amorphous InGaZnO4 with an O vacancy (168-atom model no. 1) was studied in r²SCAN + transition-state theory (remark: a learned potential made the glass; not checked against measurements), where its base-10 logarithm of the defect diffusivity in cm²/s at 100 °C, Fermi energy at the conduction band edge, with trapping at charge 0 equals -22.7, its base-10 logarithm of the defect diffusivity in cm²/s at 200 °C, Fermi energy at the conduction band edge, with trapping at charge 0 equals -18.2, its base-10 logarithm of the defect diffusivity in cm²/s at 300 °C, Fermi energy at the conduction band edge, with trapping at charge 0 equals -15.3 and its base-10 logarithm of the defect diffusivity in cm²/s at 400 °C, Fermi energy at the conduction band edge, with trapping at charge 0 equals -13.3.